DFT results

When YLuF2Cl4 in C2 is calculated with r2SCAN, the avg. distance from Lu to its 2 NNs is 2.119 angstrom and the avg. distance from Y to its 2 NNs is 2.170 angstrom.